Simulation summary

LAK on r2SCAN geometries run on amorphous In-Zn-O with In:Zn = 1:5, O atom (bonded to 1 In and 3 Zn at 2.00 to 2.08 Å), defect-free, quenched sample 2 (remark: such values missed their lab check; a learned potential made the glass) finished: ¹⁷O quadrupolar coupling constant C_Q = 1.61 MHz
r2SCAN+rVV10 run on bare amorphous Al2O3, ligand transfer O* + SiF4 → O-SiF3* + F*, which hands F to a top Al atom (originally bonded to 3 O), 1.11 nm² cell (remark: one patch of a glass that a learned potential made) finished: new fluorine–aluminum bond length in the product = 1.67 Å, new silicon–oxygen bond length in the product = 1.63 Å
HSE06-D3(BJ)//r2SCAN+rVV10 run on a-HfO₂ with an OH site density of 6.7 sites/nm², reaction O-[C3H7Cl2Si]* + HfCp(NMe2)3 → O-Hf(C5H5)(NMe2)2* + [C3H7Cl2Si]NMe2 (HfCp(NMe2)3 = (cyclopentadienyl)tris(dimethylamido)hafnium) at a full inhibitor layer of trichloro(propyl)silane (bound by Si(nPr)Cl3 + H* → SiC3H7Cl2* + HCl; 2.5 per nm²), 1.19 nm² cell (remark: not checked against measurements; from a constrained structure, not a true saddle; one patch of a glass that a learned potential made) finished: energy of the transition state with respect to the separated reactants = 2.93 eV, reaction barrier from the adsorbed state = 3.82 eV
r2SCAN run on tetragonal ZrSiO₄ (space group I4₁/amd), zirconium-site yttrium (Y_Zr) finished: Bader charge of the Y atom in charge state -1 = 2.30 e
LC-ωPBE-D3(BJ)/SMD//B3LYP-D4 run on the aqueous cleavage of the Ge-O bond of Ge(OH)3-OGe(OH)3 (a cluster model of GeO2) by NH2OH (by its O), 3 further explicit waters, etchant at 1 mol/L, an alternative to the lowest path found, associative path (remark: this method missed its lab check) finished: Gibbs free energy barrier at 25 °C (largest rise from the reactants or any preceding minimum) = 59.3 kJ mol⁻¹
r2SCAN+rVV10 run on Bi-doped tetragonal (P42/nmc) ZrO₂ with Bi on 6.25% of cation sites and compensating vacancies on 1.56% of O sites, stress-free, one quasi-random Zr30Bi2O63 cell (remark: not checked against measurements) finished: calculated electronic band gap (counting any defect levels) = 3.63 eV
scalar-relativistic ωB97M-V run on an isolated pair of neutral Be and Ge atoms, lowest electronic state found, head-on collision, by centre-of-mass energy (remark: not checked against measurements) finished: apsis of the collision at 1 eV = 1.647 Å, apsis of the collision at 3 eV = 1.518 Å, apsis of the collision at 10 eV = 1.271 Å, apsis of the collision at 30 eV = 0.977 Å, apsis of the collision at 100 eV = 0.699 Å, apsis of the collision at 300 eV = 0.4988 Å
collision-limit rate theory on ωB97M-V//ωB97X-D3(BJ) run on NbBr₅ + AlI₃ → NbBr₄I + AlBrI₂ (gas-phase ligand exchange) (remark: not checked against measurements; no saddle was found, and the real rate may be far lower) finished: upper-bound log₁₀[k_∞(100 °C)/(cm³ molec⁻¹ s⁻¹)] = -9.9, upper-bound log₁₀[k_∞(200 °C)/(cm³ molec⁻¹ s⁻¹)] = -9.8, upper-bound log₁₀[k_∞(300 °C)/(cm³ molec⁻¹ s⁻¹)] = -9.8, upper-bound log₁₀[k_∞(400 °C)/(cm³ molec⁻¹ s⁻¹)] = -9.7